DFT results

MgPb3Sn2S6 (P3m1), on the lattice of MgPb3Sn2Se6 | PBE0 | computed band gap: 1.94 eV